| crystal | system | method | remark | IR intensity gained per cell (single-line equivalent at equal height) [km/mol] |
|---|---|---|---|---|
| otherwise H-covered Si(110) | gain peak (mostly the Ge-H stretch of GeH bonded to Ge and two Si) in the infrared difference spectrum (after less before, reacting groups only, field normal to the surface, 20 cm-1 line width) of the step Si2H6(g) → Si2H5* + H* (at two bonded surface atoms (bare Ge and bare Ge)), 1.3 nm² cell | r2SCAN+rVV10 | not checked against measurements; the product may have lower forms | 9.7 |